DFT results

Compound & Space group & Method & Interband ε2 (3 eV) & Interband ε2 (5 eV) \\
\hline
ZnIn$_{2}$Ga$_{9}$ & P4/mmm & DFT (r2SCAN) & 7.9 & 1.5 \\